First-principles data

When the reaction Si-O + CH3OH → Si-OCH3 + H-O of one molecule with one Si-O bond in SiCO glass without hydrogen (carbon content 9 at.%, represented by Si$_{42}$C$_{10}$O$_{64}$) (attack at Si bearing 3 O and 1 C, leaving O attached to 2 Si with a bond angle of 125°, at one 1.68 Å bond selected for a low-energy product) is calculated with r²SCAN+rVV10 (remark: the glass is a bond-switching model), the zero-point correction to the energy of the molecule beside the bond before it reacts (relative to the free gas and the empty glass) is 0.08 eV, the zero-point correction to the transition-state energy (relative to the free gas and the empty glass) is 0.01 eV and the zero-point correction to the reaction energy (from the free gas and the empty glass) is 0.07 eV.

When the reaction Si-O + CH3OH → Si-OCH3 + H-O of one molecule with one Si-O bond in porous organosilicate glass (SiCOH) with a CH3:Si ratio of 2:3 (Si$_{27}$C$_{18}$O$_{45}$H$_{54}$ model) (attack at Si bearing 3 O and 1 C, leaving O attached to 2 Si with a bond angle of 138°, at one 1.63 Å bond selected for a low-energy product) is calculated with r²SCAN+rVV10 (remark: the glass is a bond-switching model), the zero-point correction to the energy of the molecule beside the bond before it reacts (relative to the free gas and the empty glass) is 0.04 eV and the zero-point correction to the reaction energy (from the free gas and the empty glass) is 0.05 eV.

We ran r²SCAN+rVV10 on the reaction Ge-Se + H2O → Ge-OH + H-Se of one molecule with one Ge-Se bond in vitreous GeSe$_2$ (breaking one 2.41 Å bond, chosen for its low saddle-point energy, between an attacked Ge with 4 Se ligands and a leaving Se linking 2 Ge at an angle of 108°) (remark: a learned potential made the glass) and found that its zero-point correction to the energy of the molecule beside the bond before it reacts (relative to the free gas and the empty glass) is 0.07 eV and its zero-point correction to the reaction energy (from the free gas and the empty glass) is 0.00 eV.

We ran r²SCAN+rVV10 on the reaction Si-O + H2 → Si-H + H-O of one molecule with one Si-O bond in vitreous Hf$_2$Si$_2$O$_5$N$_2$ (scission of a representative 1.63 Å bond, with 1 O and 3 N around the attacked silicon and 2 Si subtending 132° at the leaving oxygen) (remark: a learned potential made the glass) and found that its zero-point correction to the energy of the molecule beside the bond before it reacts (relative to the free gas and the empty glass) is 0.12 eV.

When the reaction Nb-O + H2S → Nb-SH + H-O of one molecule with one Nb-O bond in vitreous Nb$_2$O$_5$ (at one Nb–O–Nb linkage of 109°, 1.83 Å breaking bond selected for a low-energy final state, target Nb bonded to 5 O, leaving O to 2 Nb) is calculated with r²SCAN+rVV10 (remark: a learned potential made the glass), the zero-point correction to the energy of the molecule beside the bond before it reacts (relative to the free gas and the empty glass) is 0.11 eV.

When the reaction B-O + H2S → B-SH + H-O of one molecule with one B-O bond in BPSG with an atomic ratio B:P:Si = 3:2:14 (modeled as Si$_{28}$B$_6$P$_4$O$_{75}$) (at a single typical bond 1.38 Å long, where the attacked boron has 3 B–O bonds and the leaving oxygen has 1 O–B and 1 O–P bonds 142° apart) is calculated with r²SCAN+rVV10 (remark: the glass is a bond-switching model), the zero-point correction to the energy of the molecule beside the bond before it reacts (relative to the free gas and the empty glass) is 0.08 eV, the zero-point correction to the transition-state energy (relative to the free gas and the empty glass) is 0.01 eV and the zero-point correction to the reaction energy (from the free gas and the empty glass) is 0.16 eV.

When the reaction Ta-N + NH3 → Ta-NH2 + H-N of one molecule with one Ta-N bond in amorphous Ta3N5 (at one 1.97 Å bond picked for a low transition state, with the attacked Ta bonded to 5 N, and the leaving N to 3 Ta at angles of 100° and 135° to the bond) is calculated with r²SCAN+rVV10 (remark: a learned potential made the glass; other bonds change too), the zero-point correction to the energy of the molecule beside the bond before it reacts (relative to the free gas and the empty glass) is 0.14 eV.

We ran r²SCAN+rVV10 on the reaction Si-H + H2S → Si-SH + H2 of one molecule with one Si-H bond in silicon (amorphous, hydrogenated, 10 at.% H, cell formula H$_{12}$Si$_{108}$) (representative 1.49 Å Si–H bond, attacked Si with 2 H + 2 Si neighbours, leaving H with 1 Si) (remark: a learned potential made the glass; some cells of the glass have a lower form) and found that its zero-point correction to the energy of the molecule beside the bond before it reacts (relative to the free gas and the empty glass) is 0.07 eV, its zero-point correction to the transition-state energy (relative to the free gas and the empty glass) is -0.03 eV and its zero-point correction to the reaction energy (from the free gas and the empty glass, with the by-product removed to the gas) is -0.09 eV.